- bilayer of GaSe-type GaInS2 (S-In-Ga-S from the bottom) on GaSe-type GaInS2 (S-Ga-In-S from the bottom) in AbbA BaaB stacking, sites lettered from the bottom, anions in capitals: r²SCAN+rVV10 (remark: not checked against measurements) highest valence-band energy minus the top-side vacuum energy, at 0.21 of the way from the Γ point to the K point -6.135 eV, share of the VBM partial charge density in layer 1 from the bottom 50 %, share of the VBM partial charge density in layer 2 from the bottom 50 %, Γ-point CB edge position vs. top vacuum level -4.119 eV, fraction of the CBM state localized on layer 1 from the bottom 50 %, fraction of the CBM state localized on layer 2 from the bottom 50 %
- layered hexagonal AlN co-doped with 16.7 cat% Be and 16.7 cat% Si, held flat, stress-free, one quasi-random Al32Be8Si8N48 cell: HSE06 on r²SCAN+rVV10 geometries (remark: not checked against measurements) valence-band maximum relative to that of the wurtzite phase, aligned at the anions 0.93 eV, shift of the conduction band minimum from its wurtzite-phase value, referenced to the anions -0.11 eV
- hafnium(IV) silicate (space group I41/amd), complex formed by N replacing O and P replacing Si, charge +1, spin 1/2, about Cs symmetry, nucleus: Si with 4 O at 1.62 to 1.63 Å, 4.05 Å from the atom with the most spin: PBEsol on HSE06 geometries local spin population from Voronoi analysis 0.000 electrons
- In-Zn-O in the amorphous phase (In:Zn at. ratio 1:5), Zn atom (neighbours O at 1.94, 1.96 and 2.03 Å; H at 1.70 Å; nearest metal Zn at 3.00 Å; 1.7 Å from the defect) at an O vacancy holding one H (charge -1; as H on metal; the missing O was bonded to 2 In and 2 Zn; nearest metals Zn at 1.8 Å, In at 2.3 Å, In at 2.4 Å, Zn at 2.7 Å and Zn at 3.6 Å): HSE06 ΔSCF on r²SCAN geometries (remark: not checked against measurements; a learned potential made the glass; it may ionize in a larger cell; metals trap two of the electrons, and in HSE06 such forms are almost never as stable as charge +1; without the cell's charged background, about 0.2 eV higher per unit of positive charge) Zn 2p BE shift vs. mean Zn BE of the defect-free film 0.18 eV
- zinc-blende ZnS (space group F-43m), La replacing Zn: DD-RSH-CAM (remark: this charge state isn't settled) distance between La and its nearest neighbor S in the +1 charge state 2.65 Å, off-centre displacement of the La atom at charge +1 0.28 Å, distance between La and its nearest neighbor S in the 0 charge state 2.65 Å, off-centre displacement of the La atom at charge 0 0.79 Å
- interstitial Si near the interface of SiO2 on Si(001) (model 3), 2.3 Å into the amorphous SiO2 from interface 1, bonded to 2 O + 2 Si at charge +2, bonded to 3 Si at charge -2: TASK (remark: one site in one model; shallow levels aren't counted; includes a wider rearrangement of the stack; the defect moves or rebonds away from this site) equilibrium charge state for any Fermi level position in the Si gap 0.00 e
- O vacancy near the amorphous SiO2/β-Ga2O3(-201) interface, 4.2 Å into the amorphous SiO2 from interface 2, at a site bonded to 2 Si: DFT-HSE06 (remark: one site in one model; this method missed its lab check) isotropic 29Si hyperfine splitting constant of the atom bearing the most spin density, in the +1 charge state -1216.1 MHz
- short-circuited TiN(111)/Hf0.5Zr0.5O2(001)/TiN(111) capacitor with a polar Pca2_1 film and Ti-terminated electrodes, 8 cation planes thick, ordered alloy, rock-salt TiN strained to fit the film, abrupt single-domain model, polarization counted from cubic fluorite, with Pt in place of the metal of the electrode's first plane at its top interface, polarized toward the top interface: r²SCAN+rVV10 (remark: not checked against measurements; an electrode reconstructed) polarization along the film normal for the mid-film structure at zero electric field, with respect to cubic fluorite 69.0 μC/cm², D-field in the middle of the film 73.5 μC/cm², out-of-plane strain at the film center relative to bulk with the same in-plane lattice parameters -0.6 %